cubic beryllium telluride (BeTe) in No. 216 (in shear on (111) along [11-2], other stresses relaxed) was studied in DFT (r2SCAN), where its strain perpendicular to the slip plane at a shear strain of 42% equals 0.2 % and its strain perpendicular to the slip plane at a shear strain of 45.5% equals 0.6 %.
Within DFT (r2SCAN), cubic ruthenium monosilicide (RuSi) in No. 221 (in shear on (123) along [-1-11], other stresses relaxed) is found to have a strain perpendicular to the slip plane at a shear strain of 1.4% of -0.3 %, a strain perpendicular to the slip plane at a shear strain of 3.5% of -0.6 %, a strain perpendicular to the slip plane at a shear strain of 7% of -0.7 %, a strain perpendicular to the slip plane at a shear strain of 10.5% of -0.5 % and a strain perpendicular to the slip plane at a shear strain of 14% of 0.1 %.
trigonal tin disulfide (SnS2) in No. 164 (1T polytype, in shear on (0001) along [-1100], other stresses relaxed) was studied in r²SCAN+rVV10 (remark: the indices depend on the axes' setting, which may be turned 180° about c from the usual one), where its strain perpendicular to the slip plane at a shear strain of 14% equals 4.9 % and its strain perpendicular to the slip plane at a shear strain of 17.5% equals 7.0 %.
Within DFT (r2SCAN), hexagonal silicon (Si) in No. 194 (hexagonal-diamond structure, in shear on (10-10) along [-12-10], other stresses relaxed) is found to have a strain perpendicular to the slip plane at a shear strain of 1.4% of 0.0 %, a strain perpendicular to the slip plane at a shear strain of 3.5% of 0.1 %, a strain perpendicular to the slip plane at a shear strain of 7% of 0.3 %, a strain perpendicular to the slip plane at a shear strain of 10.5% of 0.7 %, a strain perpendicular to the slip plane at a shear strain of 14% of 1.0 % and a strain perpendicular to the slip plane at a shear strain of 17.5% of 1.4 %.
Within DFT (r2SCAN), cubic indium arsenide (InAs) in No. 216 (in biaxial tension in (111), equal strains in the plane, free along its normal) is found to have a perpendicular strain ε_⊥ at an in-plane biaxial strain of 24% of -9.8 % and a perpendicular strain ε_⊥ at an in-plane biaxial strain of 26% of -10.6 %.
Within DFT (r2SCAN), orthorhombic SnAg3 in No. 59 (D0a structure, axes b < c < a, in shear on (010) along [100], other stresses relaxed) is found to have a strain perpendicular to the slip plane at a shear strain of 1.4% of 0.0 %, a strain perpendicular to the slip plane at a shear strain of 3.5% of 0.2 %, a strain perpendicular to the slip plane at a shear strain of 7% of 0.7 %, a strain perpendicular to the slip plane at a shear strain of 8.8% of 1.1 %, a strain perpendicular to the slip plane at a shear strain of 9.6% of 1.4 % and a strain perpendicular to the slip plane at a shear strain of 10.5% of 1.6 %.